Calculated properties

| formula | case | theory | remark | result |
|---|---|---|---|---|
| the aqueous cleavage of the Si-N bond of Si(NH2)2-NH in the ring Si(NH2)2NH(SiH2NH)3 (a cluster model of silicon nitride) by F⁻ | 3 further explicit waters, etchant at 1 mol/L, an alternative to the lowest path found, associative path | ωB97M-V/C-PCM//B3LYP-D4 | this method missed its lab check; ωB97M-V's Si-N barriers are far below those from measured etch rates | Gibbs energy barrier at 25 °C (largest rise from the reactants or any minimum reached first) 98.2 kJ/mol |
| Si(OH)F2-OH + H2O (H3PO4-assisted) in water, Si-O bond cleavage | microsolvated by 3 extra waters, 1 mol/L etchant, associative route | PBE0-D3(BJ)/SMD//B3LYP-D4 | this method missed its lab check | Gibbs energy barrier at 25 °C (largest rise from the reactants or any minimum reached first) 37.3 kJ/mol; log10 of the Eyring rate per bond in s⁻¹ (25 °C, 1 mol/L of etchant) 6.3 |
| wet-etch step in which H3PO4 and H3O⁺ in water jointly break the Si-N bond of the SiCN cluster model Si(CH3)3-NHSiH3 | 1 M pre-complexed etchant, +3 explicit H2O, direct reaction, no adduct formed | PBE0-D3(BJ)/SMD//B3LYP-D4 | this method missed its lab check; ωB97M-V's Si-N barriers are far below those from measured etch rates | Gibbs energy barrier at 25 °C (largest rise from the reactants or any minimum reached first) 36.8 kJ/mol; log10 of the Eyring rate per bond in s⁻¹ (25 °C, 1 mol/L of preassociated etchant) 6.3 |
| Ge-H cleavage, Ge(SiH3)3-H cluster for SiGe, OH⁻ with N(CH3)4⁺, aqueous | 1 M pre-complexed etchant, +3 explicit H2O, direct reaction, no adduct formed | ωB97M-V/SMD//B3LYP-D4 | this method missed its lab check; rough, as its top isn't a saddle; ωB97M-V's barriers for Ge and SiGe are far above those from measured etch rates | Gibbs energy barrier at 25 °C (largest rise from the reactants or any minimum reached first) 117.5 kJ/mol; log10 of the Eyring rate per bond in s⁻¹ (25 °C, 1 mol/L of preassociated etchant) -7.8 |
| hydrolytic Si–N scission by the acid H3O⁺(aq) in a SiF3-N(SiH3)2 cluster representing silicon nitride | 1 further explicit water, 1 mol/L etchant, associative path other than the lowest one found | ωB97M-V/C-PCM//B3LYP-D4 | this method missed its lab check; with so few waters the barrier may be far off; ωB97M-V's Si-N barriers are far below those from measured etch rates | Gibbs energy barrier at 25 °C (largest rise from the reactants or any minimum reached first) 79.8 kJ/mol |
| oxidation of the Si-Ge bond in the SiGe cluster model Si(GeH3)(OH)F-GeH3 by aqueous peracetic acid | alternative path (not the lowest found) via multi-step oxidation, 3 extra explicit waters, 1 M etchant | ωB97M-V/SMD//B3LYP-D4 | this method missed its lab check; ωB97M-V's barriers for Ge and SiGe are far above those from measured etch rates | Gibbs energy barrier at 25 °C (largest rise from the reactants or any minimum reached first) 71.4 kJ/mol |
| NH2O⁻ attack on Ge(SiH3)3–H (molecular model of SiGe) in water with rupture of the Ge–H bond | microsolvated by 3 extra waters, 1 mol/L etchant, associative route | ωB97M-V/SMD//B3LYP-D4 | this method missed its lab check; ωB97M-V's barriers for Ge and SiGe are far above those from measured etch rates | Gibbs energy barrier at 25 °C (largest rise from the reactants or any minimum reached first) 126.0 kJ/mol; log10 of the Eyring rate per bond in s⁻¹ (25 °C, 1 mol/L of etchant) -9.3; log10 of the second-order Eyring rate constant per bond in L mol⁻¹ s⁻¹ (25 °C, dilute limit) -9.3 |
| attack of OH⁻, accompanied by N(CH3)4⁺, that cleaves the Ge–Si bond of GeH2(OH)-SiH3 (a molecular model of SiGe) in water | explicit solvation by 3 extra waters, 1 molar etchant in preassociated form, associative channel | ωB97M-V/C-PCM//B3LYP-D4 | this method missed its lab check; ωB97M-V's barriers for Ge and SiGe are far above those from measured etch rates | Gibbs energy barrier at 25 °C (largest rise from the reactants or any minimum reached first) 75.4 kJ/mol; log10 of the Eyring rate per bond in s⁻¹ (25 °C, 1 mol/L of preassociated etchant) -0.4 |
| aqueous-phase reaction of HF2⁻ with Ge(GeH3)(OH)2-GeH3 (Ge cluster model) that breaks the Ge-Ge bond | plus 3 explicit H2O, etchant conc. 1 M, proceeding associatively on a path other than the lowest found | PBE0-D3(BJ)/SMD//B3LYP-D4 | this method missed its lab check; ωB97M-V's barriers for Ge and SiGe are far above those from measured etch rates | Gibbs energy barrier at 25 °C (largest rise from the reactants or any minimum reached first) 116.5 kJ/mol |
| H2PO4⁻-induced splitting of the Si–N bond of the water-solvated silicon nitride cluster Si(NH2)2(OH)-N(SiH3)2 | plus 3 explicit H2O, etchant conc. 1 M, proceeding associatively on a path other than the lowest found | ωB97M-V/C-PCM//B3LYP-D4 | this method missed its lab check; ωB97M-V's Si-N barriers are far below those from measured etch rates | Gibbs energy barrier at 25 °C (largest rise from the reactants or any minimum reached first) 53.6 kJ/mol |
| aqueous-phase scission of the silicon–germanium bond in SiH2(GeH3)-GeH3 (a molecular model for SiGe) by the F⁻ ion | microsolvated by 6 extra waters, 1 mol/L etchant, associative route | LC-ωPBE-D3(BJ)/SMD//B3LYP-D4 | this method missed its lab check; ωB97M-V's barriers for Ge and SiGe are far above those from measured etch rates | Gibbs energy barrier at 25 °C (largest rise from the reactants or any minimum reached first) 93.4 kJ/mol; log10 of the Eyring rate per bond in s⁻¹ (25 °C, 1 mol/L of etchant) -3.6 |
| cleavage of the Si-N bond in Si(NHSiH3)(NH2)2-NHSiH3 (Si3N4 cluster model) by aqueous F⁻ in the presence of NH4⁺ | explicit solvation by 3 extra waters, 1 molar etchant in preassociated form, associative channel | ωB97M-V/C-PCM//B3LYP-D4 | this method missed its lab check; probably overstates the barrier, as another protonated group would leave first; ωB97M-V's Si-N barriers are far below those from measured etch rates | Gibbs energy barrier at 25 °C (largest rise from the reactants or any minimum reached first, even off the path) 65.5 kJ/mol; log10 of the Eyring rate per bond in s⁻¹ (25 °C, 1 mol/L of preassociated etchant) 1.3 |
| neutral aqueous hydrolysis of SiH2(OH)-H at the Si–H bond | microsolvated by 3 additional waters, in pure water, direct adduct-free channel, not the lowest channel located | DLPNO-CCSD(T)/CBS//B3LYP-D4 plus ωB97M-V/SMD solvation | this method missed its lab check | Gibbs energy barrier at 25 °C (largest rise from the reactants or any minimum reached first) 121.0 kJ/mol |
| OH⁻-induced splitting of the Si–N bond of the water-solvated silicon nitride cluster SiF3-N(SiH3)2 | etchant conc. 1 M, 6 added explicit waters, 2nd alternate to the lowest path located, associative type | ωB97M-V/C-PCM//B3LYP-D4 | this method missed its lab check; rough, as a constrained structure stands in for a saddle; ωB97M-V's Si-N barriers are far below those from measured etch rates | Gibbs energy barrier at 25 °C (largest rise from the reactants or any minimum reached first) 85.8 kJ/mol |
| HF2⁻-induced splitting of InCl2(H2O)-OIn(OH)2(H2O) (In2O3 model cluster) at its In–O bond under aqueous conditions | pathway with the entering group first bound to the metal, at 1 M etchant with 3 more explicit waters | ωB97M-V/SMD//B3LYP-D4 | this method missed its lab check; the metal has fewer neighbors than in many solids, so may react far more easily than its film; the metal may hold too few waters; ωB97M-V's barriers on metals are below measured ones; forms with a further bridge, which can be much lower, were left out | Gibbs energy barrier at 25 °C (largest rise from the reactants or any minimum reached first) 43.2 kJ/mol; log10 of the Eyring rate per bond in s⁻¹ (25 °C, 1 mol/L of etchant) 5.2 |
| HO2⁻-mediated oxidation of the Si-Si bond of Si(OH)3-Si(GeH3)3 (cluster model for SiGe) in water | 3 additional explicit water molecules, 1 M etchant, stepwise oxidation | LC-ωPBE-D3(BJ)/SMD//B3LYP-D4 | this method missed its lab check | Gibbs energy barrier at 25 °C (largest rise from the reactants or any minimum reached first) 70.2 kJ/mol; log10 of the Eyring rate per bond in s⁻¹ (25 °C, 1 mol/L of etchant) 0.5 |
| the aqueous cleavage of the Si-Si bond of SiH2F-SiH3 (a cluster model of silicon) by acid hydrolysis with H3O⁺ | 3 further explicit waters, etchant at 1 mol/L, associative path | DLPNO-CCSD(T)/CBS//B3LYP-D4 plus ωB97M-V/SMD solvation | this method missed its lab check; probably too high, as the hydronium must stay beside the bond | Gibbs energy barrier at 25 °C (largest rise from the reactants or any minimum reached first) 169.7 kJ/mol; log10 of the Eyring rate per bond in s⁻¹ (25 °C, 1 mol/L of etchant) -16.9 |
| breaking of the Hf-O bond in a cluster model of HfO2, Hf(OH)3-OHf(OH)3, on reaction with HF in the aqueous phase | 3 additional explicit waters, etchant concentration 1 mol L⁻¹, via initial coordination of the entering ligand to the metal, not the lowest route located | ωB97M-V/C-PCM//B3LYP-D4 | this method missed its lab check; the metal has fewer neighbors than in many solids, so may react far more easily than its film; the metal may hold too few waters; ωB97M-V's barriers on metals are below measured ones; forms with a further bridge, which can be much lower, were left out | Gibbs energy barrier at 25 °C (largest rise from the reactants or any minimum reached first) 69.4 kJ/mol |
| aqueous-phase scission of the yttrium–oxygen bond in Y(OH)F(H2O)-OY(OH)2(H2O) (a molecular model for Y2O3) by the F⁻ ion | pathway with the entering group first bound to the metal, at 1 M etchant with 3 more explicit waters | r2SCAN-D4/SMD//B3LYP-D4 | this method missed its lab check; rough, as its top isn't a saddle; the metal has fewer neighbors than in many solids, so may react far more easily than its film; the metal may hold too few waters; ωB97M-V's barriers on metals are below measured ones; forms with a further bridge, which can be much lower, were left out | Gibbs energy barrier at 25 °C (largest rise from the reactants or any minimum reached first) 31.5 kJ/mol; log10 of the Eyring rate per bond in s⁻¹ (25 °C, 1 mol/L of etchant) 7.3 |
| OH⁻-induced splitting of Si(OSiH3)(OH)2-OSiH3 (SiO2 model cluster) at its Si–O bond under aqueous conditions | microsolvated by 4 extra waters, 1 mol/L etchant, associative route | ωB97M-V/SMD//B3LYP-D4 | this method missed its lab check | Gibbs energy barrier at 25 °C (largest rise from the reactants or any minimum reached first) 63.6 kJ/mol; log10 of the Eyring rate per bond in s⁻¹ (25 °C, 1 mol/L of etchant) 1.6; log10 of the second-order Eyring rate constant per bond in L mol⁻¹ s⁻¹ (25 °C, dilute limit) 5.6 |
| the aqueous cleavage of the Si-C bond of Si(OH)F2-CH3 (a cluster model of a low-k organosilicate) by HF with H3O⁺ | 3 further explicit waters, etchant at 1 mol/L, its parts already together, an alternative to the lowest path found, associative path | PBE0-D3(BJ)/SMD//B3LYP-D4 | this method missed its lab check | Gibbs energy barrier at 25 °C (largest rise from the reactants or any minimum reached first) 152.6 kJ/mol |
| oxidation of the Si-C linkage of Si(OH)2F-CH2SiH3 (a SiC or SiCO cluster model) by H2O2 in aqueous solution | 3 additional explicit water molecules, 1 M etchant, stepwise oxidation | ωB97M-V/C-PCM//B3LYP-D4 | this method missed its lab check; probably too high, as this functional overestimates saddles with a long O-O bond | Gibbs energy barrier at 25 °C (largest rise from the reactants or any minimum reached first) 144.1 kJ/mol; log10 of the Eyring rate per bond in s⁻¹ (25 °C, 1 mol/L of etchant) -12.5 |
| attack of aqueous HF that severs the Zn–O bond of Zn(OH)(H2O)2–OIn(OH)2(H2O) (a molecular model of indium, gallium, zinc or tin oxides such as IGZO or ITO) | pathway with the entering group first bound to the metal, at 1 M etchant with 3 more explicit waters | ωB97M-V/C-PCM//B3LYP-D4 | this method missed its lab check; the metal has fewer neighbors than in many solids, so may react far more easily than its film; the metal may hold too few waters; ωB97M-V's barriers on metals are below measured ones; forms with a further bridge, which can be much lower, were left out | Gibbs energy barrier at 25 °C (largest rise from the reactants or any minimum reached first) 38.3 kJ/mol; log10 of the Eyring rate per bond in s⁻¹ (25 °C, 1 mol/L of etchant) 6.1 |
| aqueous Si-Si bond oxidation by H2O2 with added HF in the Si(SiH3)3-SiH3 cluster used to model silicon | +3 explicit H2O, [etchant] = 1 mol/L, preassociated, alternative to the lowest path, single-step oxidation | ωB97M-V/SMD//B3LYP-D4 | this method missed its lab check | Gibbs energy barrier at 25 °C (largest rise from the reactants or any minimum reached first) 122.0 kJ/mol |